Computed values

- solid Co(C8H7F3NO2)2 (C8H7F3NO2 has SMILES Cc1nc(C=C([O-])C(F)(F)F)oc1C), molecular crystal, space group P21/c, 4 formula units per primitive cell: rev-vdW-DF2 mean Co-O bond length 1.934 Å, mean Co-N bond length 1.948 Å, shortest intermolecular F-H contact 2.38 Å, shortest intermolecular F-F contact 2.65 Å, shortest intermolecular O-H contact 2.49 Å, shortest intermolecular Co-C contact 3.57 Å
- Sb_Si substitutional defect at the coincidence-site interface of B20-type CoSi(001) and Ti-terminated TiN(111), area per solute 1.15 nm², supercell with 6:15 surface cells, rotation angle 0°, in-plane strains in TiN of 1.5% and -2.4%: PBEsol (remark: the same calculation in r2SCAN missed its lab check; an idealized interface, with no sites tried inside the TiN; the interface was relaxed in a higher electronic state; the conductor would break within itself first) Rice-Wang change in the work of separation per solute atom (negative if embrittling) (solute on the CoSi fracture surface) -1.44 eV